Computed values

Crystal & Space group & Case & Functional & Result \\
\hline
NaSrHfNbO6 & F-43m & - & HSE06 & calculated lowest direct bandgap 4.00 eV \\
Ni2Pd & I4/mmm & (102) surface & r2SCAN & electron work function 4.61 eV \\
Ti4VGe3 & I4/mcm & - & r2SCAN & formation energy from the elements -0.69 eV atom⁻¹ \\
FeCo6Ga5 & Cmmm & - & r2SCAN & formation energy from the elements -0.19 eV atom⁻¹ \\